Simulation summary

Hg on Si's site in zinc-blende SiGe in F-43m (an ordered alloy, charge +1, spin 3/2, about Td symmetry, nucleus: Si with 4 Ge at 2.40 Å, 6.8 Å from the atom with the most spin, mean of 12 alike, the lower in isotropic coupling's size of 2 such) was studied in HSE06 hybrid DFT (remark: the ground state is unsure; probably depends on the cell's size; sensitive to the k-mesh; the isotropic part lacks core polarization), where its ²⁹Si isotropic hf coupling (A<sub>xx</sub> + A<sub>yy</sub> + A<sub>zz</sub>)/3 equals 0.37 MHz and its axial spin-dipolar term b of the ²⁹Si A-tensor (A∥ = a<sub>iso</sub> + 2b) equals -0.13 MHz.
Within HSE06 hybrid DFT, the O–P complex (O<sub>i</sub>–P<sub>C</sub>) in 4H-SiC in P6<sub>3</sub>mc, no. 186 (4H polytype, charge 0, spin 1/2, on the quasi-cubic site of C, about C1 symmetry, nucleus: Si with 4 C at 1.88 to 1.90 Å, 2.69 Å from the atom with the most spin) (remark: this charge is never the stable one; probably depends on the cell's size; sensitive to the k-mesh; rough, as it's sensitive to the k-mesh; the isotropic part lacks core polarization) is found to have a ²⁹Si isotropic hf coupling (A<sub>xx</sub> + A<sub>yy</sub> + A<sub>zz</sub>)/3 of -29.0 MHz and an axial spin-dipolar term b of the ²⁹Si A-tensor (A∥ = a<sub>iso</sub> + 2b) of -1.50 MHz.